formula  space group  system  theory  thickness for an optical density of 3 at 193 nm [nm]  film's refractive index n at 193 nm  film's extinction coefficient k at 193 nm
BaMgSi  P4/nmm  gap: HSE06  r2SCAN, with independent particles  64  0.72  1.82
Ca2PtIrO6  C2/m  gap: HSE06  r2SCAN with the gap of HSE06, with independent particles  94  2.33  1.10
Hf2NiAs  P21/m  gap: HSE06  r2SCAN+rVV10, with independent particles  48  2.12  2.18
CuV2O6  P-1  gap: HSE06  r2SCAN+U with the gap of HSE06, with independent particles  89  2.31  1.17
chalcopyrite ZnGeP2  -  gap: HSE06  r2SCAN+rVV10 with the gap of HSE06, with independent particles  36  2.03  2.92
Y2Zn17  R-3m  gap: HSE06  r2SCAN, with independent particles  55  0.50  2.12
FeNiAs4  P2/m  gap: HSE06  r2SCAN, with independent particles  46  1.21  2.39
V2FeB2  P4/mbm  gap: HSE06  r2SCAN, with independent particles  49  1.63  2.20
WC-type HfS  -  gap: HSE06  r2SCAN, with independent particles  48  2.75  2.13
MnB4  Pnnm  gap: HSE06  r2SCAN, with independent particles  52  2.15  2.01
Zn2Sn2Sb3As  C2  gap: HSE06  r2SCAN with the gap of HSE06, with independent particles  47  1.08  2.37
PbPd2O4  I41/a  gap: HSE06  PBEsol, with independent particles  70  1.89  1.53
PaSc3Ru3  R3m  gap: HSE06  r2SCAN, with independent particles  44  1.33  2.49
Ti4GaSn  P-6m2  gap: HSE06  r2SCAN+rVV10, with independent particles  49  1.99  2.17
TaCuSi  Pnma  gap: HSE06  r2SCAN, with independent particles  42  2.32  2.47
As3Te2  R-3m  gap: HSE06  r2SCAN+rVV10, with independent particles  65  0.84  1.75
SrZn2Sb2  P-3m1  gap: HSE06  r2SCAN, with independent particles  54  0.79  2.12
Na3Pd2O4  Cmcm  gap: own  r2SCAN, with independent particles  76  1.58  1.42
Y2ScTe4  C2/m  gap: HSE06  PBEsol, with independent particles  50  1.70  2.14
Y4AsTe3  Cmmm  gap: HSE06  PBEsol, with independent particles  51  1.60  2.13
As8S3  R-3m  gap: HSE06  r2SCAN+D4, with independent particles  50  0.96  2.25
Sc3Al  P63/mmc  gap: HSE06  r2SCAN, with independent particles  48  1.53  2.24
Zr6CN3  R3  gap: HSE06  r2SCAN, with independent particles  55  1.89  1.92
B2 CoGa  Pm-3m  gap: HSE06  r2SCAN, with independent particles  33  3.05  2.99